| crystal | symmetry | case | method | remark | result |
|---|---|---|---|---|---|
| InMe3 adsorbed on dried amorphous SiO2, with strained, exposed Si and 1.4 free OH per nm² | - | undissociated, 0.69 molecules/nm² | r2SCAN+rVV10 | this method missed its lab check; one small patch, and a learned potential made the glass; the surface is metastable, as it has a lower form; at best metastable, as a reacted form is lower in r2SCAN+rVV10 | E_ad (negative values indicate attraction to the surface) -0.84 eV |
| freestanding Hf0.5Zr0.5O2 membrane with (011) faces and 8 cation layers, derived from the polar oIII polymorph (Pca2_1) | - | [001] polar axis, Hf and Zr on alternating atomic planes, H2O adsorbed on both surfaces at 1 per 37 Å² each | r2SCAN+rVV10 | not checked against measurements; it may have no barrier to the lower form; only metastable | CN_eff (cation layer 1 from the polarization's positive face) 5.8; CN_eff (cation layer 2 from the polarization's positive face) 6.9; CN_eff (cation layer 3 from the polarization's positive face) 6.3; CN_eff (cation layer 4 from the polarization's positive face) 6.5; CN_eff (cation layer 5 from the polarization's positive face) 6.3; CN_eff (cation layer 6 from the polarization's positive face) 6.6 |
| fcc Al Σ5(210)[001] STGB (Bi on a host site at the boundary) | - | 32-site bicrystal (narrowest width 4.0 Å, GBs 15 Å apart) with one Bi per 0.18 nm² of GB, stretched normal to the GB plane at 0 K with the lateral cell vectors frozen | r2SCAN | not checked against measurements; usually a few % past an instability | σ_ideal (peak normal tensile stress) 4.3 GPa |
| gaseous Si(OMe)2(OtBu) | - | name: (tert-butoxo)dimethoxosilicon | PBE0-D3(BJ)//ωB97X-D3(BJ) | not checked against measurements | IE_v 7.38 eV; AIE 5.89 eV; electron affinity (vertical) 0.32 eV; adiabatic electron affinity 1.27 eV; anion vertical detachment energy 2.09 eV |
| CH3CH2C* → CH3CHC* + H* on Mo(321) | - | - | RPBE//rev-vdW-DF2 | - | energy barrier for the surface reaction from the adsorbed initial state 0.27 eV |
| bare Si(100) slab with p(2×2) dimer buckling | - | surface Si atom (bonded to 3 Si, and to C of the adsorbate; 0.5 Å below the adsorbate-free surface's top heavy atom) beside reacted W(CO)6 (split into C5O5W (on Si) and CO (on Si)), coverage 0.85 × 10¹⁴ cm⁻² | PBEsol ΔSCF on r2SCAN+rVV10 geometries | its lab check passed, but had no case like this; other products may be lower | BE(Si 2p3/2) relative to E_vac of the surface prior to adsorption (single-line experimental calibration) 105.27 eV; Si 2p3/2 core-level shift with respect to the substrate line 0.93 eV |
| elementary step SiClF* → SiF* + Cl* on the Si-terminated (011) surface of MnP-type RhSi (axes b < a < c) | - | - | harmonic transition-state theory on rev-vdW-DF2 | this method missed its lab check on barriers | base-10 logarithm of the forward reaction rate constant in s⁻¹ at 200 °C 9.2; base-10 logarithm of the forward reaction rate constant in s⁻¹ at 300 °C 9.9; base-10 logarithm of the forward reaction rate constant in s⁻¹ at 400 °C 10.3; base-10 logarithm of the per-site reverse rate constant in s⁻¹ at 300 °C and unit coverages 9.8 |
| fluorine substituting for oxygen in amorphous InGaZnO4 with a low density of 5.24 g/cm³ | - | O position with an original first shell of Ga at 1.91 Å, Zn at 1.95 Å and In at 2.17 Å, E_C − E_F = 0, w.r.t. ½F2 and ½O2 | r2SCAN | a learned potential made the glass; not checked against measurements; one site in one model | energy of formation for charge state +1 -0.61 eV; energy of formation for charge state -1 -0.03 eV |
| zinc blende Si0.5Ge0.5 | - | nitrogen interstitial migration, an ordered alloy, path: the lowest for long-range travel, charge -1 | r2SCAN | not checked against measurements | minimum eigenvalue of ΔP_ij = P_ij(saddle) − ⟨P_ij(ground state)⟩, averaged over orientations, P being the elastic dipole tensor (positive for expansion) -13.7 eV; intermediate principal value of the saddle-point elastic dipole tensor relative to the orientation-averaged ground state (positive = expansive) 0.5 eV; highest principal value of the activation elastic dipole tensor (saddle point minus orientation-averaged ground state, positive for expansion) 11.9 eV |
| polar orthorhombic (Pca21) HfO2 with Sn on 25% of the cation sites | - | stress-free, one quasi-random Hf24Sn8O64 cell | PBEsol | not checked against measurements | computed E_g (counting any defect levels) 3.1 eV |
| an isolated pair of neutral Si and Sc atoms | - | lowest electronic state found, relative to the separate atoms | scalar-relativistic PBE0 | not checked against measurements | interatomic potential at 1.6 Å 4.398 eV; interatomic potential at 1.8 Å 0.677 eV; interatomic potential at 2 Å -0.977 eV; interatomic potential at 2.2 Å -1.708 eV |
| (323) twin boundary in MoSi2 with the C11b structure | - | - | RPBE | not checked against measurements | work of separation 2.86 J/m² |
| gas-phase reaction Pt(iPr-amd)2 → Pt(iPr-amd) + iPr-amd | - | iPr-amd: N,N'-diisopropylacetamidinato | a collision-limit estimate on PBE0-D3(BJ) | not checked against measurements | common logarithm of an upper bound on the high-pressure-limit rate constant in s⁻¹ at 200 °C -26.2; common logarithm of an upper bound on the high-pressure-limit rate constant in s⁻¹ at 300 °C -17.7; common logarithm of an upper bound on the high-pressure-limit rate constant in s⁻¹ at 400 °C -11.8 |
| 4H-SiC | - | substitutional magnesium on the silicon site adjacent to an interstitial hydrogen atom (Mg(Si)–H(i)), 4H polytype, charge +1, spin 1, on the quasi-cubic site of Si, about Cs symmetry, nucleus: Si with 4 C at 1.85 to 1.88 Å, 1.85 Å from the atom with the most spin, mean of 2 alike | r2SCAN on HSE06 geometries | the isotropic part lacks core polarization | ²⁹Si isotropic hyperfine coupling constant 12.3 MHz; anisotropic ²⁹Si hyperfine constant b (A∥ = a + 2b) 0.29 MHz |
| t-HfO2:Sc (P42/nmc) with 6.25% Sc on the cation sublattice and 1.56% charge-compensating V_O on the O sublattice | - | film constrained in plane to the (111) net of the polar phase, biaxially strained by 0%, own lowest-energy orientation, alloy modeled by one Hf30Sc2O63 SQS | r2SCAN | not checked against measurements; the tetragonal cell is distorted, and is tetragonal only on average | shortest lattice parameter of the pseudocubic cell 5.077 Å; b_pc (a_pc ≤ b_pc ≤ c_pc) 5.120 Å; long-axis lattice parameter of the pseudocubic cell 5.160 Å |
| reaction Ru(PhEt)(chd)* → Ru(PhEt)* + chd* on Ru(0001) precovered with 10.1 H per nm² | - | 1.59 nm² cell, PhEt: ethylbenzene, chd: 1,3-cyclohexadiene | harmonic transition-state theory on RPBE//rev-vdW-DF2 | the search may have missed a lower arrangement of the layer; only an estimate, as no saddle converged; may be too fast, as any rise to the separated fragments isn't counted | common logarithm of the reaction probability per surface collision from the gas phase at 300 °C, layer blocking not included -35.8 |
| amorphous indium gallium zinc oxide with an atomic ratio of In:Ga:Zn = 2:1:1 | - | O atom (bonded to 2 In and 2 Zn; 2.76 Å from the defect) at an O vacancy holding one H (charge -1; as H on metal; the missing O was bonded to 2 In and 2 Zn; nearest metals Zn at 1.5 Å, In at 2.1 Å, In at 2.2 Å, Zn at 2.4 Å and In at 3.4 Å) | r2SCAN | not checked against measurements; a learned potential made the glass; it may ionize in a larger cell; metals trap two of the electrons, and in HSE06 such forms are almost never as stable as charge +1; without the cell's charged background, about 0.2 eV higher per unit of positive charge; with the core hole its sign may differ | O 1s binding energy shift in the initial-state approximation, relative to the O mean in the pristine film 0.44 eV; initial-state O 1s core-level shift (CLS) from the same atom's binding energy in the pristine structure 0.17 eV |
| amorphous In-Ga oxide (In:Ga = 1:1) | - | In atom (bonded to 6 O; to 7 O without the defect; 3.28 Å from the defect) at interstitial H (charge -1; as a hydroxyl; nearest metals Ga at 2.4 Å, Ga at 2.5 Å, In at 2.7 Å, In at 2.7 Å and Ga at 2.7 Å) | LAK on r2SCAN geometries | such values missed their lab check, which had only other elements; a learned potential made the glass; metals trap two of the electrons, and in HSE06 such forms are almost never as stable as charge +1; includes a lasting rearrangement of the glass | quadrupole coupling constant C_Q of ¹¹⁵In -165 MHz |
| Ta(NH2)I5 adsorbed on N-terminated ε-TaN(10-11) | - | - | r2SCAN+rVV10//rev-vdW-DF2 | the same calculation in rev-vdW-DF2 missed its lab check; some starts fell apart, so it may be short-lived | formation energy relative to Ta(s), HI(g), NH3(g) and H2(g) -8.80 eV |
| C6H6(ad) → cyclo-CCHCHCHCHCH(ad) + H(ad) on nickel (111) | - | - | harmonic transition-state theory on RPBE//rev-vdW-DF2 | - | base-10 logarithm of the forward reaction rate constant in s⁻¹ at 200 °C 0.8; base-10 logarithm of the forward reaction rate constant in s⁻¹ at 300 °C 3.1; base-10 logarithm of the forward reaction rate constant in s⁻¹ at 400 °C 4.8; base-10 logarithm of the per-site reverse rate constant in s⁻¹ at 300 °C and unit coverages 9.1; log10 of the reaction probability per incident gas molecule at 300 °C -13.8 |
| ordered Sc0.125Al0.875N | Cm | interstitial silicon atom (Si(i)), chemically ordered alloy | DD-RSH-CAM | a lower state may be missing; the guest may have taken a host atom's site; a charge may not be stable; this method missed its lab check on levels | 300 K emission peak width (FWHM) for capture of a VBM hole by the +3 charge state 0.65 eV |
| Mg–S bond in gas-phase MgS | - | - | B2GP-PLYP-D3(BJ)//ωB97X-D3(BJ) | not checked against measurements | BDE(0 K) 2.08 eV |
| Ir(111), with a quarter layer of O in fcc hollows (2×2) | - | Cl atom (bonded to W, and to Ir of the surface; one of 2 alike) of intact adsorbed WCl5, coverage 0.98 per nm² | r2SCAN ΔSCF on r2SCAN+rVV10 geometries | its lab check passed, but had no case like this; a bond of the surface opens | Cl 2p3/2 core-level binding energy relative to E_F (calibrated against one experimental peak) 198.23 eV |
| tetragonal (P42/nmc) HfO2 with Ce on 6.25% of the cation sites | - | clamped to the polar phase's (111) plane at -2% biaxial strain, in its own lowest orientation, one quasi-random Hf30Ce2O64 cell | r2SCAN+rVV10 | the tetragonal cell is distorted, and is tetragonal only on average | ECN of Ce 7.0; mean bond distance of Ce to its bonded neighbours 2.285 Å; ECN of Hf 6.3; mean bond distance of Hf to its bonded neighbours 2.122 Å; ECN of O 3.2; mean bond distance of O to its bonded neighbours 2.132 Å |